Computed values

When the V_O defect in β-gallium(III) oxide (charge +1, spin 1/2, on the O site with 3 Ga at a mean 1.91 Å, about Cs symmetry, nucleus: O with 3 Ga at 1.85 to 1.90 Å, 3.47 Å from the atom with the most spin, mean of 2 alike) is calculated with r2SCAN on HSE06 geometries (remark: this charge is never the stable one; in a test radical the isotropic part was over 25% off the all-electron value), the isotropic ¹⁷O hyperfine coupling a is -17.7 MHz and the axial ¹⁷O hyperfine coupling b (A∥ = a + 2b) is -2.29 MHz. When the gas-phase ligand substitution of NbBr5 with SiH3N(CH3)2, giving Nb(N(CH3)2)Br4 and releasing SiH3Br is calculated with ωB97M-V//ωB97X-D3(BJ) (remark: not checked against measurements), the activation enthalpy at 298 K (from separated reactants, singlet path) is 21.3 kJ/mol. We ran rev-vdW-DF2 on Ru(cymene)(chd) adsorbed on Ru(10-15) precovered with 5.9 O per nm² (1.69 nm² cell, chd: 1,3-cyclohexadiene, cymene: p-cymene) (remark: this method missed its lab check on clean surfaces; the layer rearranges into a higher form than its reference, and a lower one may exist; an adsorbed state may be short-lived; it may split as it lands; the search may have missed a lower arrangement of the layer) and found that its adsorption energy (negative if bound) is -2.77 eV and its change in adsorption energy from the clean surface (positive if weaker) is 2.89 eV. We ran ωB97M-V/SMD//B3LYP-D4 on F⁻-induced Si–O bond scission of Si(OH)3-OH in water (associative pathway, 3 additional explicit waters, etchant concentration 1 mol/L) (remark: this method missed its lab check) and found that its Gibbs energy barrier at 25 °C (largest rise from the reactants or any minimum reached first) is 75.6 kJ/mol, its log10 of the Eyring rate per bond in s⁻¹ (25 °C, 1 mol/L of etchant) is -0.4 and its log10 of the second-order Eyring rate constant per bond in L mol⁻¹ s⁻¹ (25 °C, dilute limit) is -0.4. When the H_i–V_N complex in cubic boron nitride (energetically preferred configuration in each charge state) is calculated with DD-r2SCAN (remark: not checked against measurements), the transition level above valence band (+1/0) is 3.92 eV, the pressure coefficient of the transition level's height above the valence band (+1/0) is -4 meV/GPa and the pressure coefficient of the transition level's depth below the conduction band (+1/0) is 8 meV/GPa. When Si-terminated Mo5Si3(110) with an adlayer of P atoms (supercell area of 1.01 nm²) is calculated with optB88-vdW//rev-vdW-DF2 (remark: not checked against measurements; lies above a mixture of thinner and denser layers in rev-vdW-DF2), the mean formation energy per adsorbate (9.9 per nm², against PH3(g) and H2(g)) is -0.62 eV. When N on O's site in amorphous In-Ga-Zn oxide (In:Ga:Zn = 2:3:1) (at an O site originally bonded to Ga at 1.87 Å, In at 2.12 Å, In at 2.14 Å) is calculated with HISS (remark: a learned potential made the glass; not checked against measurements, and a related check on crystals missed; a single hole may be bound too weakly; one site in one model), the transition level below conduction band (+1/0) is 1.28 eV, the transition level below conduction band (0/-1) is 0.98 eV, the transition level above valence band (+1/0) is 2.36 eV and the transition level above valence band (0/-1) is 2.66 eV. When Ga:Hf0.5Zr0.5O2 in the antipolar Pbca phase, 6.25 cation% Ga, with compensating V_O on 1.56% of O sites (in-plane lattice fixed to the polar phase's (001) plane at +2% biaxial strain, most stable orientation of this phase, one Hf15Zr15Ga2O63 special quasirandom structure) is calculated with HSE06 on r2SCAN+rVV10 geometries (remark: not checked against measurements), the highest filled level relative to the polar Pca21 film's (aligned at the anions) is 0.01 eV and the lowest empty level relative to the polar Pca21 film's (aligned at the anions) is 0.23 eV. We ran r2SCAN+rVV10 on an inhibitor layer of butylamine (bound by BuNH2 + OH* → C4H10N* + H2O) on methylated amorphous SiO2 with 2.8 × 10¹⁴ Si-CH3/cm² and 1.4 × 10¹⁴ OH/cm² (SiOCH model) (surface cell area 1.45 nm²) (remark: this method missed its lab check on layers' densities and losses; another form might fill its gaps; one patch of a glass that a learned potential made; the slab may have a lower form; this layer may not form) and found that its reaction energy per added molecule (from 0 to 0.7 per nm²) is 0.10 eV and its reaction energy per added molecule (from 0.7 to 1.4 per nm²) is 1.20 eV. When the gas-phase reaction AlCl2(NHEt) → AlHCl2 + HN=CHMe is calculated with transition-state theory on CCSD(T)//PBE0-D3(BJ) (remark: not checked against measurements; the saddle lies below the separated products), the log10 of the high-pressure rate constant in s⁻¹ (200 °C) is -4.0, the log10 of the high-pressure rate constant in s⁻¹ (300 °C) is -1.0 and the log10 of the high-pressure rate constant in s⁻¹ (400 °C) is 1.1. When Sn on As's site in In3AlAs4 [P-43m] (an ordered alloy) is calculated with DD-RSH-CAM (remark: this method missed its lab check), the highest stable charge is 1 e and the lowest stable charge is -1 e. When the gas-phase electron-impact dissociative ionization e + HfI4 → HfI3⁺ + I + 2e is calculated with r2SCAN-D4//ωB97X-D3(BJ) (remark: not checked against measurements), the thermochemical threshold energy at 0 K is 11.00 eV.